DFT results

| Formula | Symmetry | System | Theory | Remark | Result |
|---|---|---|---|---|---|
| non-crystalline In-Zn oxide of metal composition In:Zn = 2:1 | - | O atom (bonded to 4 In at 2.13 to 2.26 Å), defect-free, quenched sample 2 | r2SCAN with semicore states | such values missed their lab check; a learned potential made the glass | C_Q(¹⁷O) 4.19 MHz |
| an O vacancy near the interface of amorphous Hf0.5Zr0.5O2 on amorphous SiO2 | - | 3.1 Å into the amorphous SiO2 from interface 1, at a site bonded to 2 Si | hybrid DFT (HSE06) | one site in one model; shallow levels aren't counted | equilibrium charge state for EF = E_VBM of a-Hf₀.₅Zr₀.₅O₂ 2 e; equilibrium defect charge in the n-type limit, EF = EC of amorphous Hf₀.₅Zr₀.₅O₂ 0.00 e |
| the gas-phase dissociative ionization e⁻ + TeH(iPr) → TeH⁺ + iPr + 2 e⁻ | - | - | CCSD(T)//ωB97X-D3(BJ) | not checked against measurements | thermodynamic energy threshold E_thr at 0 K 11.06 eV |
| a-In–Ga–Zn–O with cation ratio In:Ga:Zn = 1:3:6 | - | In atom (neighbours O at 2.10, 2.12, 2.16, 2.19 and 2.35 Å; nearest metal Ga at 2.87 Å; 3.74 Å from the defect) at an O vacancy (charge +2; the missing O was bonded to 2 Ga and 1 Zn; nearest metals Ga at 1.8 Å, Zn at 2.0 Å, Ga at 2.7 Å, Zn at 3.0 Å and Zn at 3.5 Å) | HSE06 ΔSCF on r2SCAN geometries | not checked against measurements; a learned potential made the glass; includes a lasting rearrangement of the glass; without the cell's charged background, about 0.2 eV higher per unit of positive charge | ΔBE(In 3d) relative to the In mean in the defect-free film 0.60 eV |
| a-SiO₂ functionalized with OH at 4.1 groups/nm² | - | surface O atom (bonded to H and Si, and to Al of the adsorbate; donating an H bond to O; 0.5 Å below the adsorbate-free surface's top heavy atom) beside the adsorbed product of the step O-H* + AlCl3 → O-AlCl2* + HCl, coverage 0.69 per nm² | r2SCAN ΔSCF on r2SCAN+rVV10 geometries | its lab check passed, but had no case like this; one small patch, and a learned potential made the glass; the surface is metastable, as it has a lower form; the product may have lower forms | EB(O 1s) (adsorbate-free surface E_vac = 0, calibrated to one experimental line) 539.61 eV; O 1s chemical shift referenced to the substrate's own O 1s line 1.40 eV; initial-state term of ΔEB(O 1s) relative to the substrate line 1.13 eV; O 1s core-level shift from the substrate line (final-state part only) 0.27 eV |
| interstitial oxygen just below the silicon-terminated (111) surface of C54-phase TiSi₂ | - | axes a < b < c, the most weakly bound atom of an adsorbed layer of 4.4 O atoms/nm² (3 per cell), with the others left on the surface, most stable site up to 2.15 Å deep | rev-vdW-DF2 | the clean surface is partly reconstructed; metastable, as a structure with a displaced host atom lies lower | signed vertical distance of O above the clean slab's top atoms -0.93 Å; r(O–nearest Si) 1.75 Å; r(O–nearest Ti) 1.95 Å; distance between O and its nearest O neighbour in the adsorbed layer 2.44 Å; Bader net atomic charge Q(O) -1.59 e |
| the reaction CHC* + O* → C2* + OH* on W(110) | - | - | r2SCAN+rVV10//rev-vdW-DF2 | the same calculation in rev-vdW-DF2 missed its lab check | activation energy relative to the separately adsorbed reactants 1.94 eV |
| tetragonal (P42/nmc) ZrO2 with Mg on 3.12% of the cation sites and compensating vacancies on 1.56% of the O sites | - | clamped to the polar phase's (001) plane at -3% biaxial strain, in its own lowest orientation, one quasi-random Zr31MgO63 cell | r2SCAN+rVV10 | not checked against measurements | average high-frequency dielectric constant ε∞ 5.03 |
| H interstitial in 4:1:1 (In:Ga:Zn) amorphous In-Ga-Zn oxide | - | 174-atom sample no. 2 | DD-PBE0 + transition-state theory with r2SCAN prefactors | a learned potential made the glass; the activation energy is too high, to judge by measurements | log10 D (cm²/s) at 100 °C, q = +1 -18.4; log10 D (cm²/s) at 200 °C, q = +1 -14.9; log10 D (cm²/s) at 300 °C, q = +1 -12.6; log10 D (cm²/s) at 400 °C, q = +1 -11.0 |
| the reaction Al(EtCp)* → Al* + (EtCp)* on Al/Ir-terminated IrAl(110) | - | - | r2SCAN+rVV10//rev-vdW-DF2 | this method puts whole depositions too far uphill | energy change of the surface reaction, each species adsorbed on its own 0.56 eV |
| InGaZnO₄ (amorphous, low density, 5.24 g/cm³) | - | In atom (neighbours O at 2.12, 2.18, 2.19, 2.28 and 2.50 Å; H at 1.83 Å; nearest metal Ga at 2.92 Å; 1.83 Å from the defect) at interstitial H (charge -1; as H on metal; nearest metals In at 1.8 Å, Zn at 2.0 Å, Zn at 2.4 Å, Zn at 2.5 Å and In at 3.2 Å) | HSE06 ΔSCF on r2SCAN geometries | not checked against measurements; a learned potential made the glass; usually not the lowest form at this charge; without the cell's charged background, about 0.2 eV higher per unit of positive charge | ΔBE(In 3d) relative to the In mean in the defect-free film -0.32 eV |
| gaseous WCl5(SH) | - | name: pentachloro(sulfanyl)tungsten | ωB97M-V without VV10//ωB97X-D3(BJ) | - | electric dipole moment 1.68 D |
| bare (111)-oriented copper surface | - | ordered monolayer of the carboxylic acid C3H6O2 (R-COOH → RCOO* + ½ H2, R = ethyl), 3.64 molecules per nm², 1 per cell | optB88-vdW on rev-vdW-DF2 geometries | not checked against measurements; noisy by about 0.05 eV | substrate work function before coating 5.08 eV |
| gas-phase dissociation InCpCl2⁺ (rearranged) → InCpCl + Cl⁺ | - | - | ωB97M-V//ωB97X-D3(BJ) | not checked against measurements | ΔE_diss(0 K) 8.26 eV |
| threefold-coordinated Ga atom with one dangling bond and three N neighbours, near the interface between SiO₂ and the polar faces of GaN | - | 0.7 Å into the GaN from interface 1, the Ga face, (0001), of GaN against SiO2, total charge 0, reaction: among the atoms of Ga• + HF, a step that breaks N-Ga, Ga-F and O-H and forms Ga-H, Ga-F and Ga-O | r2SCAN+rVV10 | one path at one site in one model; a more direct path may be much lower; more than one step, with one saddle converged; not checked against measurements | ΔE‡ (forward) 1.77 eV; reverse reaction barrier 0.59 eV |
| wurtzite AlN with Sc replacing Al at the 180° domain wall on (21-30) | - | an IDB* with a kink every 2½ cells, whose step moves those kinks, at -2% biaxial strain across the polar axis, charge 0, one defect per 81 Å² of wall | LDA on r2SCAN+rVV10 geometries | not checked against measurements | defect–domain-wall binding energy (positive = attractive) 0.031 eV; unsigned energy difference of the defect between the two domains 0.000 eV |
| α-GaN | - | Sr substitutional on Ga, net spin 1 μB at charge 0 and 0 μB at charge -1 | HSE06 + one-dimensional multiphonon theory | the carrier changes its orbital on the way; from an extrapolated curve; near or past the s-wave limit, so it only shows fast capture; such values missed their lab check badly, and real capture can be far faster | direct MPE hole capture cross section at room temperature (initial charge -1) 8.8e-14 cm²; direct MPE hole capture cross section at 150 K (initial charge -1) 1.6e-13 cm²; direct MPE hole capture cross section at 450 K (initial charge -1) 6.1e-14 cm²; nonradiative hole capture coefficient at room temperature, direct multiphonon emission, for a centre initially in charge state -1 8.9e-07 cm³/s; activation energy of the hole capture cross section near 300 K for charge state -1 -0.02 eV |
| cubic Laves phase LuIr₂ | - | r2SCAN structure | r2SCAN+SOC + Boltzmann transport with a constant mean free path | not checked against measurements | orbital MR (B ⊥ I, Bλ = 100 T nm, three-axis average) 2.0 %; orbital MR (B ⊥ I, Bλ = 1000 T nm, three-axis average) 62 %; longitudinal orbital magnetoresistance Δρ/ρ at Bℓ = 100 T nm, averaged over three axes 0.48 %; longitudinal orbital magnetoresistance Δρ/ρ at Bℓ = 1000 T nm, averaged over three axes 8.5 % |
| the gas-phase dissociative electron attachment e⁻ + Hf(SiH3)4 → Hf(SiH3)3 + SiH3⁻ | - | - | CCSD(T)//ωB97X-D3(BJ) | not checked against measurements | thermodynamic energy threshold E_thr at 0 K 1.25 eV |
| H₂O₂ on 4H-SiC(0001) terminated by one H atom per surface Si atom | - | coverage 1.02 per nm², intact | rev-vdW-DF2//r2SCAN+rVV10 | not checked against measurements; at best metastable, as a reacted form is lower in r2SCAN+rVV10 | energy of adsorption, negative when adsorption is favorable -0.15 eV |
| aqueous [Zr(NCS)(OH)3(H2O)2] | - | distorted octahedral, singlet, ligand bound by 1 N; ligand, in any protonation state: thiocyanate | ωB97M-V/SMD//B3LYP-D4 with no outer waters | - | partial charge on Zr from IAO population analysis 1.68 e; Σq_IAO over the NCS ligand -0.68 e; average net charge per OH⁻ ligand from IAO population analysis -0.45 e; mean q_IAO per H₂O ligand 0.17 e; highest IAO charge on any H atom 0.438 e |
| a-In–Ga–Zn–O with cation ratio In:Ga:Zn = 3:1:2 | - | O atom (bonded to 2 In and 1 Zn; 2.95 Å from the defect) at interstitial H (charge -1; as H on metal; nearest metals Zn at 1.8 Å, In at 1.9 Å, Zn at 2.5 Å, In at 2.7 Å and Ga at 3.3 Å) | LAK on r2SCAN geometries | such values missed their lab check; a learned potential made the glass; usually not the lowest form at this charge; includes a lasting rearrangement of the glass | C_Q(¹⁷O) 5.21 MHz |
| the reaction IrF6* + SiI3* → IrF5* + SiFI3* on Si-terminated IrSi(011) (axes b < a < c) | - | - | RPBE//rev-vdW-DF2 | this method puts whole depositions too far uphill | energy change of the surface reaction, each species adsorbed on its own -0.71 eV |
| anatase TiO2 with 2 In for Ti and 2 interstitial Li in 8 formula units | - | lowest arrangement found, stress-free, space group P1, the ideal anatase cell's axes a ≤ b | PBEsol on r2SCAN+rVV10 geometries | not checked against measurements | mean Z*aa(Ti) 5.69 e; mean Born effective charge Z*bb of Ti 5.52 e; mean Born effective charge Z*cc of Ti 5.13 e; mean Z*aa(In) 3.96 e; mean Born effective charge Z*bb of In 3.70 e; mean Born effective charge Z*cc of In 3.74 e |
| c-Si | - | interstitial Y, charge +1, spin 1, about C3v symmetry, nucleus: Si with 4 Si at 2.34 to 2.54 Å and 1 Y at 2.82 Å, 2.82 Å from the atom with the most spin, mean of 3 alike | r2SCAN on HSE06 geometries | the ground state is unsure | net spin within the atom's Voronoi cell 0.078 electrons |
| SF₄ on Si₀.₅Ge₀.₅(100)-(2×1):H, one H on every dimer atom | - | coverage 0.82 per nm², intact | RPBE-D3//r2SCAN+rVV10 | not checked against measurements; one random arrangement of the alloy; at best metastable, as a reacted form is lower in r2SCAN+rVV10 | energy of adsorption, negative when adsorption is favorable -0.23 eV |
| Ge(100)-(2×1), with one H on each dimer atom | - | etch step (*Ge)2(*GeH)GeH + H2(g) → (*Ge)(*GeH)GeH2 + *GeH (H2 breaking the Ge-Ge back bond), 1.28 nm² cell | r2SCAN+rVV10 | - | Ge-H distance at the transition state (a bond that the reaction forms, shorter of two) 2.21 Å; Ge-H distance at the transition state (a bond that the reaction forms, longer of two) 2.23 Å; TS bond distance of the H–H bond cleaved in the reaction 0.79 Å; TS bond distance of the Ge–Ge bond cleaved in the reaction 3.86 Å; lower bound on the magnitude of the TS imaginary frequency 455 cm^-1 |
| Mg at the Σ5 (210)[001] symmetric tilt grain boundary in fcc Ir | - | substituting on the most compressed Ir site, one solute atom per 0.83 nm² | DFT (r2SCAN) | this method missed its lab check | energy of the segregated solute minus that of the solute on a substitutional site in bulk Ir -0.06 eV |
| Rh | Fm-3m, #225 | shear displacement of 1/6[11-2] across the (111) slip plane | PBEsol on r2SCAN geometries | not checked against measurements | unstable stacking energy, atoms relaxed only perpendicular to the fault plane 526 mJ/m²; γ-surface energy at the full slip vector, atoms relaxed only perpendicular to the slip plane 223 mJ/m² |
| SiGe (F-43m) with Ga on 3.12% of the Si sites (7.3×10²⁰ cm⁻³) | - | ordered alloy, periodic array of neutral dopants, at the undoped r2SCAN lattice, no spin-orbit coupling | LAK on r2SCAN geometries | not checked against measurements | E_VBM − EF 0.278 eV; depth of EF below the CB edge 1.323 eV |
| zinc-blende CdS | F-43m, #216 | interstitial P | DD-RSH-CAM | a lower state may be missing; this method missed its lab check | (+/0) thermodynamic transition level above the valence band edge 1.82 eV; (+/0) thermodynamic transition level below the conduction band edge 0.86 eV |
| single gas-phase pair of neutral Cd and Au atoms | - | lowest electronic state found, head-on collision, by centre-of-mass energy | scalar-relativistic r2SCAN | not checked against measurements | r_min at 1 eV 2.071 Å; r_min at 3 eV 1.959 Å; r_min at 10 eV 1.765 Å; r_min at 30 eV 1.540 Å; r_min at 100 eV 1.263 Å; r_min at 300 eV 1.006 Å |